a-SiO2 with an OH site density of 4.1 sites/nm², reaction [C4H9O3P]H* + Hf(MeCp)2Me(OMe) → [C4H9O3P]Hf(MeCp)2(OMe)* + CH4 (Hf(MeCp)2Me(OMe) = methoxo(methyl)bis(methylcyclopentadienyl)hafnium) at a full inhibitor layer of butylphosphonic acid (bound by BuPO3H2 + OH* → PC4H10O3* + H2O; 3.4 per nm²), 1.45 nm² cell, gas at 10 Pa; transition-state theory on optB88-vdW//r2SCAN+rVV10 (remark: not checked against measurements; a spectator ligand has slipped on or left its metal; one patch of a glass that a learned potential made; the separated products may be too high; the slab has a lower form; with estimated vibrations); log10[k_des(product) (s⁻¹)] at 250 °C 4.7
Si(100)-(2×1), with one NH2 and one H on each dimer, and every NH2 on the same side of the row, reaction [C4H9S]* + Ru(EtCp)2 → EtCp* + [C4H9S]Ru(EtCp) (Ru(EtCp)2 = bis(ethylcyclopentadienyl)ruthenium) at a full inhibitor layer of butanethiol (bound by BuSH + NH2* → C4H9S* + NH3; 3.4 per nm²), less one molecule per cell,, 1.18 nm² cell; HSE06-D3(BJ)//r2SCAN+rVV10 (remark: not checked against measurements); energy of the separated products relative to the separated reactants 2.47 eV
bare Cu(100), bis(ethylcyclopentadienyl)ruthenium adsorbed, 1.01 nm² cell; r2SCAN+rVV10 (remark: crowded by its periodic images); energy change on adsorption of the intact molecule (negative if bound) -1.21 eV
a-Si3N4 with 4.3 NH2/nm² and 4.3 NH/nm², reaction NH2* + HexSH → C6H13S* + NH3 (HexSH = hexanethiol), 1.16 nm² cell; r2SCAN+rVV10 (remark: not checked against measurements; its edge-sharing tetrahedra may be unusually reactive; one patch of a glass that a learned potential made; the slab has a lower form); adsorbed-product state energy with respect to the isolated reactants -0.92 eV; E_des of the gaseous product 0.55 eV
clean Ru(0001), reaction [C8H18O3P]H* + Ru(EtCp)2 → [C8H18O3P]Ru(EtCp)* + EtCpH (Ru(EtCp)2 = bis(ethylcyclopentadienyl)ruthenium) at a full inhibitor layer of octylphosphonic acid (bound by OctPO3H2 → PC8H18O3* + ½ H2; 5.7 per nm²), 1.57 nm² cell, gas at 10 Pa; transition-state theory on rev-vdW-DF2//r2SCAN+rVV10 (remark: not checked against measurements; a lower path may exist; an inhibitor lifts off the surface, over an unknown barrier; from a constrained structure, not a true saddle; with estimated vibrations); kB T² d ln k/dT for the reaction from the adsorbed state at 250 °C 11.85 eV; lg(k/s⁻¹) for the reaction starting from the adsorbed state, 250 °C -101.3; base-10 logarithm of the reactive sticking coefficient, 250 °C -116.2
clean TiN (100) facet, MoCl5 adsorbed on a full inhibitor layer of iodoethane (bound by EtI → C2H5* + I*; 1.7 per nm²), 1.78 nm² cell; transition-state theory on rev-vdW-DF2//r2SCAN+rVV10 (remark: not checked against measurements; its electronic state is in doubt; the inhibitors move aside, over an unknown barrier; with estimated vibrations); activation energy for molecular desorption from the Arrhenius equation at 400 °C 4.69 eV; log10[k_des,mol (s⁻¹)] at 250 °C -25.9; log10[k_des,mol (s⁻¹)] at 400 °C -15.8; log10[k_des,mol (s⁻¹)] at 550 °C -9.4
a-HfO2 with an OH site density of 6.7 sites/nm², (cyclopentadienyl)indium adsorbed on a full inhibitor layer of (dimethylamino)trimethylsilane (bound by SiMe3(NMe2) + H* → SiC3H9* + C2H7N; 2.5 per nm²), less one molecule per cell,, 1.19 nm² cell; rev-vdW-DF2//r2SCAN+rVV10 (remark: not checked against measurements; one patch of a glass that a learned potential made); energy change on adsorption of the intact molecule (negative if bound) -0.61 eV
clean W(110), reaction CH3S* + H2 → MeSH + H* at a full inhibitor layer of methanethiol (bound by MeSH → CH3S* + ½ H2; 8.1 per nm²), 1.48 nm² cell, gas at 10 Pa; transition-state theory on optB88-vdW//r2SCAN+rVV10 (remark: r2SCAN+rVV10 missed its lab check on layers' densities and losses; a higher saddle may lie on the way); kB T² d ln k/dT for the reaction from the adsorbed state at 250 °C 1.42 eV; lg(k/s⁻¹) for the reaction starting from the adsorbed state, 250 °C -2.7; log10(k_−1/s⁻¹) for the reverse step at 250 °C 7.6; base-10 logarithm of the reactive sticking coefficient, 250 °C -15.7